Simulation summary

We ran r²SCAN on Cd2Ti4N3 in R-3m and found that its formation energy per atom is -1.4 eV per atom.
We ran r²SCAN+rVV10 on Cu2ThTe3 in Cmcm and found that its formation energy per atom is -0.7 eV per atom.
When HfTiRu4Ge2 in R-3m is calculated with r²SCAN, the formation energy per atom is -0.7 eV per atom.
When CsRbNi12In14 in P2/m is calculated with r²SCAN+rVV10, the formation energy per atom is -0.2 eV per atom.
When Nb2Ag2Hg7Pb5S4 in P3m1 is calculated with r²SCAN, the formation energy per atom is -0.3 eV per atom.
We ran r²SCAN on TaMo4Si in P42/mmc and found that its formation energy per atom is -0.2 eV per atom.
We ran r²SCAN on Na2SiTe3 in P42/mcm and found that its formation energy per atom is -0.5 eV per atom.
When Zr5In4 in P4/mmm is calculated with r²SCAN, the formation energy per atom is -0.4 eV per atom.
When LiCo14Ni6 in P-3m1 is calculated with r²SCAN, the formation energy per atom is 0.0 eV per atom.
When Ag2PbP2 in Cmcm is calculated with r²SCAN, the formation energy per atom is 0.1 eV per atom.
We ran r²SCAN on Li2Mg2Hf3N6 in R-3m and found that its formation energy per atom is -1.5 eV per atom.
When CrGeTe2 in P4/mmm is calculated with r²SCAN+rVV10, the formation energy per atom is -0.2 eV per atom.